Computed values

At the DD-r2SCAN + one-dimensional multiphonon theory with HSE06 coupling level, a Fe substitutional on Ti (Fe<sub>Ti</sub>) in anatase TiO<sub>2</sub> (net magnetization 4 μB (q = +2), 3 μB (q = +1)) (remark: the same atoms are lower as another defect; the spin is unsure; the carrier changes its orbital on the way; the host also self-traps holes; from an extrapolated curve; such values missed their lab check badly, and real capture can be far faster) shows a σ<sub>p</sub> (direct multiphonon, 300 K, q = +1) of 3.3e-15 cm².

According to r2SCAN + one-dimensional multiphonon theory with HSE06 coupling, N at an interstitial site (N<sub>i</sub>) in bixbyite In<sub>2</sub>O<sub>3</sub> [Ia-3] (overall spin moment 1 μB when the defect charge is +4, 0 μB when it is +3, metastable arrangement when it is +3) (remark: the same atoms are lower as another defect; the carrier changes its orbital on the way; one charge would lose its carrier to a band; from an extrapolated curve; near or past the s-wave limit, so it only shows fast capture; such values missed their lab check badly, and real capture can be far faster) has an electron capture cross section by direct multiphonon emission at 300 K for the defect in charge state +4 of 2.1e-13 cm².

According to r2SCAN + one-dimensional multiphonon theory with HSE06 coupling, Zn on Zr's site in monoclinic ZrO2 [P21/c] (net spin 2 μB at charge +2 and 1 μB at charge +1) (remark: the same atoms are lower as another defect; one charge is never the lowest (negative U); the host also self-traps holes; from an extrapolated curve; such values missed their lab check badly, and real capture can be far faster) has a σ<sub>p</sub> (direct multiphonon, 300 K, q = +1) of 1.1e-19 cm².

According to HISS + one-dimensional multiphonon theory with HSE06 coupling, the N–S complex (N<sub>Si</sub>–S<sub>Si</sub>) in Si (net magnetization 0 μB (q = +1), 1 μB (q = 0)) (remark: depends on the cell's size; other routes probably dominate; such values missed their lab check badly, and real capture can be far faster) has an electron capture cross section by direct multiphonon emission at 300 K for the defect in charge state +1 of 1.8e-14 cm².

According to r2SCAN + one-dimensional multiphonon theory with HSE06 coupling, an Ag substitutional on Si (Ag<sub>Si</sub>) in 3C-SiC (net magnetization 3 μB (q = 0), 2 μB (q = -1)) (remark: the spin is unsure; the carrier changes its orbital on the way; from an extrapolated curve; such values missed their lab check badly, and real capture can be far faster) has an electron capture cross section by direct multiphonon emission at 300 K for the defect in charge state 0 of 1e-15 cm².

At the r2SCAN + one-dimensional multiphonon theory with HSE06 coupling level, a vacancy of Al in θ-Al2O3 [C2/m] (on the Al site with 4 O neighbours at a mean 1.77 Å, net spin 2 μB at charge -1 and 1 μB at charge -2, in a metastable form at charge -1) (remark: from an extrapolated curve; near or past the s-wave limit, so it only shows fast capture; depends on where the coupling is taken; such values missed their lab check badly, and real capture can be far faster) shows a σ<sub>p</sub> (direct multiphonon, 300 K, q = -2) of 1.5e-12 cm².

At the HISS + one-dimensional multiphonon theory with HSE06 coupling level, the Ti–N complex (Ti<sub>Hf</sub>–N<sub>i</sub>) in baddeleyite-type HfO<sub>2</sub> (overall spin moment 0 μB when the defect charge is -1, 1 μB when it is -2, metastable arrangement when it is -2) (remark: one charge is never the lowest (negative U); one vibration describes it poorly; such values missed their lab check badly, and real capture can be far faster) shows an electron capture cross section by direct multiphonon emission at 300 K for the defect in charge state -1 of 1.9e-20 cm².

According to HISS + one-dimensional multiphonon theory with HSE06 coupling, the Ti–vacancy complex (Ti<sub>Ga</sub>–V<sub>O</sub>) in beta-Ga<sub>2</sub>O<sub>3</sub> (Ga site: 6-fold O coordination, mean distance 2.00 Å, O site: 4-fold Ga coordination, mean distance 2.01 Å, net moment 0 μB (q = +3) and 1 μB (q = +2)) (remark: one charge is never the lowest (negative U); the pair isn't bound at some charges; from an extrapolated curve; other routes probably dominate; such values missed their lab check badly, and real capture can be far faster) has an electron capture cross section by direct multiphonon emission at 300 K for the defect in charge state +3 of 3.7e-19 cm².

At the r2SCAN + one-dimensional multiphonon theory with HSE06 coupling level, the Al–Si complex (Al<sub>Si</sub>–Si<sub>N</sub>) in beta-Si<sub>3</sub>N<sub>4</sub> (N sublattice position coordinated by 3 Si atoms, mean separation 1.74 Å, total spin magnetization 0 μB (charge state 0), 1 μB (charge state -1), metastable state of the 0 defect) (remark: one charge is never the lowest (negative U); the pair isn't bound at some charges; such values missed their lab check badly, and real capture can be far faster) shows an electron capture cross section by direct multiphonon emission at 300 K for the defect in charge state 0 of 2.5e-19 cm².

At the HSE06 + one-dimensional multiphonon theory level, the Fe–vacancy complex (Fe<sub>Ga</sub>–V<sub>Ga</sub>) in GaN (net magnetization 5 μB (q = -1), 6 μB (q = -2)) (remark: may be a broken-symmetry spin state; the spin is unsure; from an extrapolated curve; other routes probably dominate; such values missed their lab check badly, and real capture can be far faster) shows a σ<sub>p</sub> (direct multiphonon, 300 K, q = -2) of 7.9e-21 cm², a σ<sub>p</sub> (direct multiphonon, 150 K, q = -2) of 3.7e-21 cm², a σ<sub>p</sub> (direct multiphonon, 450 K, q = -2) of 3.4e-20 cm², a direct multiphonon hole capture coefficient at 300 K for the defect in charge state -2 of 7.9e-14 cm³/s and an E<sub>a</sub> of the hole-capture cross-section σ<sub>p</sub>(T) around 300 K (initial charge state q = -2) of 0.07 eV.

At the HISS + one-dimensional multiphonon theory with HSE06 coupling level, the Cu–vacancy complex (Cu<sub>Zn</sub>–V<sub>O</sub>) in ZnO (net magnetization 1 μB (q = 0), 0 μB (q = -1)) (remark: one charge is never the lowest (negative U); the carrier changes its orbital on the way; from an extrapolated curve; other routes probably dominate; such values missed their lab check badly, and real capture can be far faster) shows a σ<sub>p</sub> (direct multiphonon, 300 K, q = -1) of 2.5e-19 cm².

According to HISS + one-dimensional multiphonon theory with HSE06 coupling, a N substitutional on O (N<sub>O</sub>) in rutile SnO<sub>2</sub> (net magnetization 2 μB (q = +3), 1 μB (q = +2)) (remark: it has rearranged away from the named sites; one charge is never the lowest (negative U); the repulsion is overstated; such values missed their lab check badly, and real capture can be far faster) has a σ<sub>p</sub> (direct multiphonon, 300 K, q = +2) of 4.8e-21 cm².